Relaxed structures from a DFT study of CH3C(CH)NH2 adsorbed on Pt(111)

They can include metastable forms and reference structures, such as a clean host or a free molecule. Learned potentials proposed many of the starting structures, and made any amorphous part.

A slab (C3H6NPt76), relaxed in rev-vdW-DF2 with the first 38 atoms held:
86
Lattice="12.1874 0 0 -6.0937 10.5546 0 0 0 25" pbc="T T F"
Pt 0 0 6
Pt 4.811 0.555 6
Pt 9.622 1.111 6
Pt 2.245 1.667 6
Pt 7.056 2.222 6
Pt -0.321 2.777 6
Pt 4.49 3.333 6
Pt 9.301 3.889 6
Pt 1.924 4.444 6
Pt 6.735 5 6
Pt -0.641 5.555 6
Pt 4.169 6.111 6
Pt -3.207 6.666 6
Pt 1.604 7.222 6
Pt 6.414 7.777 6
Pt -0.962 8.333 6
Pt 3.849 8.888 6
Pt -3.528 9.444 6
Pt 1.283 9.999 6
Pt 3.207 0.37 8.283
Pt 8.018 0.926 8.283
Pt 0.641 1.481 8.283
Pt 5.452 2.037 8.283
Pt 10.263 2.592 8.283
Pt 2.886 3.148 8.283
Pt 7.697 3.703 8.283
Pt 0.321 4.259 8.283
Pt 5.132 4.814 8.283
Pt -2.245 5.37 8.283
Pt 2.566 5.925 8.283
Pt 7.377 6.481 8.283
Pt 0 7.036 8.283
Pt 4.811 7.592 8.283
Pt -2.566 8.147 8.283
Pt 2.245 8.703 8.283
Pt -5.132 9.258 8.283
Pt -0.321 9.814 8.283
Pt 4.49 10.369 8.283
Pt 1.613 0.179 10.537
Pt 6.427 0.742 10.539
Pt 3.851 1.849 10.531
Pt 6.093 3.516 10.54
Pt 3.512 4.628 10.527
Pt 5.768 6.292 10.529
Pt 3.2 7.416 10.536
Pt -4.164 7.953 10.525
Pt 0.661 8.534 10.548
Pt 5.455 9.069 10.533
Pt -1.912 9.619 10.534
Pt 11.225 1.291 10.565
Pt 8.67 2.403 10.564
Pt 1.269 2.951 10.566
Pt -1.279 4.05 10.56
Pt 8.345 5.165 10.553
Pt 0.931 5.738 10.6
Pt -1.586 6.83 10.574
Pt 2.914 10.227 10.597
Pt 4.844 0.555 12.831
Pt 2.324 1.627 12.846
Pt 7.036 2.225 12.834
Pt 4.5 3.338 12.835
Pt 1.963 4.424 12.839
Pt 6.685 5.028 12.84
Pt 4.16 6.112 12.829
Pt -3.236 6.705 12.821
Pt 1.625 7.243 12.836
Pt 6.413 7.771 12.834
Pt -0.938 8.348 12.83
Pt 3.87 8.9 12.837
Pt -3.489 9.431 12.836
Pt -6.039 10.482 12.822
Pt -0.178 2.672 12.894
Pt 9.197 3.964 12.87
Pt -0.648 5.504 12.918
Pt 1.327 10.029 12.852
Pt 9.662 1.196 13.039
C 10.693 2.403 14.411
C 10.028 3.699 14.755
N -1.174 4.82 14.892
H 10.977 1.739 15.248
H -0.301 4.516 15.344
H -1.585 5.604 15.411
H 8.3 2.881 15.745
C 9.029 3.688 15.895
H 8.473 4.637 15.95
H 9.55 3.522 16.856

A slab (C3H6NPt76), relaxed in rev-vdW-DF2 with the first 38 atoms held:
86
Lattice="12.1874 0 0 -6.0937 10.5546 0 0 0 25" pbc="T T F"
Pt 0 0 6
Pt 4.811 0.555 6
Pt 9.622 1.111 6
Pt 2.245 1.667 6
Pt 7.056 2.222 6
Pt -0.321 2.777 6
Pt 4.49 3.333 6
Pt 9.301 3.889 6
Pt 1.924 4.444 6
Pt 6.735 5 6
Pt -0.641 5.555 6
Pt 4.169 6.111 6
Pt -3.207 6.666 6
Pt 1.604 7.222 6
Pt 6.414 7.777 6
Pt -0.962 8.333 6
Pt 3.849 8.888 6
Pt -3.528 9.444 6
Pt 1.283 9.999 6
Pt 3.207 0.37 8.283
Pt 8.018 0.926 8.283
Pt 0.641 1.481 8.283
Pt 5.452 2.037 8.283
Pt 10.263 2.592 8.283
Pt 2.886 3.148 8.283
Pt 7.697 3.703 8.283
Pt 0.321 4.259 8.283
Pt 5.132 4.814 8.283
Pt -2.245 5.37 8.283
Pt 2.566 5.925 8.283
Pt 7.377 6.481 8.283
Pt 0 7.036 8.283
Pt 4.811 7.592 8.283
Pt -2.566 8.147 8.283
Pt 2.245 8.703 8.283
Pt -5.132 9.258 8.283
Pt -0.321 9.814 8.283
Pt 4.49 10.369 8.283
Pt 1.608 0.177 10.524
Pt 6.433 0.757 10.548
Pt 11.226 1.292 10.533
Pt 3.86 1.843 10.534
Pt 1.291 2.957 10.537
Pt 6.105 3.519 10.539
Pt 3.529 4.627 10.531
Pt 5.771 6.294 10.54
Pt 3.19 7.406 10.527
Pt 5.446 9.07 10.529
Pt 2.879 10.194 10.536
Pt 8.686 2.451 10.597
Pt -1.285 4.069 10.565
Pt 8.348 5.181 10.564
Pt 0.948 5.729 10.566
Pt -1.6 6.828 10.56
Pt -4.164 7.943 10.553
Pt 0.61 8.516 10.599
Pt -1.908 9.608 10.574
Pt 4.833 0.572 12.83
Pt 9.64 1.124 12.837
Pt 2.281 1.655 12.836
Pt -0.269 2.706 12.822
Pt 4.52 3.334 12.831
Pt 2.001 4.406 12.845
Pt 6.712 5.004 12.835
Pt 4.176 6.117 12.835
Pt 1.64 7.203 12.839
Pt 6.362 7.807 12.84
Pt 3.837 8.891 12.829
Pt -3.56 9.484 12.821
Pt 1.302 10.021 12.836
Pt 6.09 10.55 12.833
Pt 7.097 2.253 12.852
Pt -0.502 5.451 12.893
Pt -3.314 6.741 12.87
Pt -0.972 8.284 12.918
Pt 9.339 3.974 13.039
C -1.818 5.182 14.411
C -2.483 6.478 14.755
N -1.497 7.598 14.892
H -1.533 4.516 15.246
H -0.625 7.294 15.347
H -1.907 8.383 15.412
H 7.984 5.653 15.758
C -3.482 6.469 15.895
H -4.047 7.413 15.939
H -2.96 6.32 16.859

A slab (C3H6NPt76), relaxed in rev-vdW-DF2 with the first 38 atoms held:
86
Lattice="12.1874 0 0 -6.0937 10.5546 0 0 0 25" pbc="T T F"
Pt 0 0 6
Pt 4.811 0.555 6
Pt 9.622 1.111 6
Pt 2.245 1.667 6
Pt 7.056 2.222 6
Pt -0.321 2.777 6
Pt 4.49 3.333 6
Pt 9.301 3.889 6
Pt 1.924 4.444 6
Pt 6.735 5 6
Pt -0.641 5.555 6
Pt 4.169 6.111 6
Pt -3.207 6.666 6
Pt 1.604 7.222 6
Pt 6.414 7.777 6
Pt -0.962 8.333 6
Pt 3.849 8.888 6
Pt -3.528 9.444 6
Pt 1.283 9.999 6
Pt 3.207 0.37 8.283
Pt 8.018 0.926 8.283
Pt 0.641 1.481 8.283
Pt 5.452 2.037 8.283
Pt 10.263 2.592 8.283
Pt 2.886 3.148 8.283
Pt 7.697 3.703 8.283
Pt 0.321 4.259 8.283
Pt 5.132 4.814 8.283
Pt -2.245 5.37 8.283
Pt 2.566 5.925 8.283
Pt 7.377 6.481 8.283
Pt 0 7.036 8.283
Pt 4.811 7.592 8.283
Pt -2.566 8.147 8.283
Pt 2.245 8.703 8.283
Pt -5.132 9.258 8.283
Pt -0.321 9.814 8.283
Pt 4.49 10.369 8.283
Pt 1.599 0.173 10.542
Pt 6.417 0.744 10.538
Pt 11.224 1.275 10.538
Pt 3.852 1.844 10.523
Pt 8.658 2.396 10.54
Pt 1.279 2.949 10.531
Pt -1.291 4.064 10.536
Pt 0.963 5.731 10.541
Pt -1.6 6.842 10.524
Pt 0.65 8.511 10.529
Pt -1.922 9.621 10.537
Pt 2.895 10.168 10.531
Pt 6.113 3.549 10.609
Pt 3.534 4.623 10.55
Pt 8.318 5.172 10.574
Pt 5.785 6.298 10.566
Pt 3.221 7.379 10.574
Pt -4.176 7.955 10.554
Pt 5.471 9.04 10.596
Pt 4.816 0.541 12.836
Pt 9.617 1.113 12.841
Pt 2.232 1.654 12.832
Pt 7.062 2.179 12.85
Pt -0.326 2.771 12.833
Pt 4.457 3.256 12.819
Pt 9.321 3.858 12.837
Pt 1.892 4.414 12.828
Pt -0.625 5.536 12.841
Pt 4.105 6.111 12.847
Pt -3.112 6.662 12.783
Pt 1.572 7.232 12.841
Pt -0.945 8.338 12.832
Pt 3.817 8.929 12.848
Pt -3.505 9.459 12.828
Pt 1.279 9.988 12.835
Pt -0.01 0.029 12.853
Pt 6.707 4.936 12.996
Pt 6.392 7.864 12.953
C 6.932 6.608 14.414
C 6.059 5.597 14.947
N 4.626 5.908 14.889
H 7.888 6.737 14.948
H 4.055 5.169 15.316
H 4.418 6.816 15.326
H 5.906 3.752 16.052
H 7.524 4.484 16.058
C 6.451 4.708 16.097
H 6.22 5.199 17.059

A slab (C3H6NPt76), relaxed in rev-vdW-DF2 with the first 38 atoms held:
86
Lattice="12.1874 0 0 -6.0937 10.5546 0 0 0 25" pbc="T T F"
Pt 0 0 6
Pt 4.811 0.555 6
Pt 9.622 1.111 6
Pt 2.245 1.667 6
Pt 7.056 2.222 6
Pt -0.321 2.777 6
Pt 4.49 3.333 6
Pt 9.301 3.889 6
Pt 1.924 4.444 6
Pt 6.735 5 6
Pt -0.641 5.555 6
Pt 4.169 6.111 6
Pt -3.207 6.666 6
Pt 1.604 7.222 6
Pt 6.414 7.777 6
Pt -0.962 8.333 6
Pt 3.849 8.888 6
Pt -3.528 9.444 6
Pt 1.283 9.999 6
Pt 3.207 0.37 8.283
Pt 8.018 0.926 8.283
Pt 0.641 1.481 8.283
Pt 5.452 2.037 8.283
Pt 10.263 2.592 8.283
Pt 2.886 3.148 8.283
Pt 7.697 3.703 8.283
Pt 0.321 4.259 8.283
Pt 5.132 4.814 8.283
Pt -2.245 5.37 8.283
Pt 2.566 5.925 8.283
Pt 7.377 6.481 8.283
Pt 0 7.036 8.283
Pt 4.811 7.592 8.283
Pt -2.566 8.147 8.283
Pt 2.245 8.703 8.283
Pt -5.132 9.258 8.283
Pt -0.321 9.814 8.283
Pt 4.49 10.369 8.283
Pt 1.609 0.177 10.534
Pt 11.228 1.294 10.539
Pt 3.862 1.841 10.536
Pt 8.661 2.405 10.534
Pt 1.289 2.956 10.54
Pt 6.097 3.508 10.537
Pt -1.279 4.072 10.541
Pt 3.531 4.622 10.535
Pt 8.34 5.183 10.539
Pt 0.969 5.74 10.531
Pt 5.774 6.292 10.542
Pt -1.595 6.852 10.538
Pt -4.169 7.962 10.534
Pt -1.915 9.624 10.542
Pt 6.44 0.717 10.577
Pt 3.216 7.414 10.567
Pt 0.655 8.532 10.575
Pt 5.434 9.072 10.575
Pt 2.889 10.175 10.581
Pt 0.036 0.023 12.832
Pt 4.811 0.564 12.834
Pt 9.642 1.153 12.818
Pt 2.259 1.671 12.833
Pt 7.062 2.242 12.831
Pt -0.304 2.787 12.838
Pt 4.5 3.328 12.834
Pt 9.312 3.901 12.834
Pt 1.935 4.439 12.835
Pt 6.747 5.002 12.837
Pt -0.639 5.555 12.834
Pt 4.184 6.082 12.831
Pt -3.198 6.668 12.832
Pt 1.591 7.185 12.82
Pt 6.447 7.768 12.831
Pt -0.965 8.327 12.836
Pt -3.514 9.447 12.836
Pt 3.87 8.892 12.909
Pt 1.284 10 12.993
N 3.749 8.894 15.017
C 1.536 9.96 14.962
H 3.829 7.9 15.283
H 4.614 9.352 15.343
H 0.702 10.389 15.529
C 2.582 9.5 15.665
C 2.69 9.539 17.16
H 3.568 10.125 17.482
H 2.799 8.525 17.582
H 1.796 9.998 17.599

A slab (C3H6NPt76), relaxed in rev-vdW-DF2 with the first 38 atoms held:
86
Lattice="12.1874 0 0 -6.0937 10.5546 0 0 0 25" pbc="T T F"
Pt 0 0 6
Pt 4.811 0.555 6
Pt 9.622 1.111 6
Pt 2.245 1.667 6
Pt 7.056 2.222 6
Pt -0.321 2.777 6
Pt 4.49 3.333 6
Pt 9.301 3.889 6
Pt 1.924 4.444 6
Pt 6.735 5 6
Pt -0.641 5.555 6
Pt 4.169 6.111 6
Pt -3.207 6.666 6
Pt 1.604 7.222 6
Pt 6.414 7.777 6
Pt -0.962 8.333 6
Pt 3.849 8.888 6
Pt -3.528 9.444 6
Pt 1.283 9.999 6
Pt 3.207 0.37 8.283
Pt 8.018 0.926 8.283
Pt 0.641 1.481 8.283
Pt 5.452 2.037 8.283
Pt 10.263 2.592 8.283
Pt 2.886 3.148 8.283
Pt 7.697 3.703 8.283
Pt 0.321 4.259 8.283
Pt 5.132 4.814 8.283
Pt -2.245 5.37 8.283
Pt 2.566 5.925 8.283
Pt 7.377 6.481 8.283
Pt 0 7.036 8.283
Pt 4.811 7.592 8.283
Pt -2.566 8.147 8.283
Pt 2.245 8.703 8.283
Pt -5.132 9.258 8.283
Pt -0.321 9.814 8.283
Pt 4.49 10.369 8.283
Pt 1.608 0.178 10.534
Pt 6.424 0.738 10.536
Pt 3.841 1.847 10.535
Pt 6.092 3.511 10.536
Pt 3.512 4.617 10.539
Pt 0.966 5.739 10.538
Pt 5.778 6.28 10.533
Pt -1.598 6.847 10.535
Pt 3.213 7.41 10.535
Pt -4.163 7.945 10.536
Pt 0.661 8.528 10.543
Pt 5.458 9.063 10.535
Pt -1.917 9.623 10.536
Pt 11.227 1.297 10.568
Pt 8.675 2.405 10.575
Pt 1.246 2.953 10.584
Pt -1.286 4.062 10.578
Pt 8.357 5.155 10.566
Pt 2.914 10.216 10.586
Pt 4.825 0.548 12.828
Pt 2.273 1.646 12.837
Pt 7.038 2.217 12.815
Pt 4.485 3.334 12.83
Pt 1.921 4.43 12.845
Pt 6.727 5 12.837
Pt -0.622 5.579 12.812
Pt 4.172 6.098 12.827
Pt -3.195 6.669 12.838
Pt 1.622 7.222 12.833
Pt 6.429 7.754 12.832
Pt -0.943 8.341 12.829
Pt 3.867 8.865 12.836
Pt -3.501 9.429 12.832
Pt 1.312 10.008 12.842
Pt -6.043 10.492 12.814
Pt 9.653 1.095 12.982
Pt -0.29 2.745 12.972
Pt 9.257 3.935 12.966
C 10.585 2.179 14.454
C 9.784 3.304 15.023
H 11.064 1.517 15.199
H -0.766 4.542 15.206
H 7.907 2.232 15.269
N -1.662 4.295 15.639
C 8.525 2.967 15.803
H 7.92 3.87 15.977
H -2.174 5.088 16.023
H 8.819 2.542 16.779
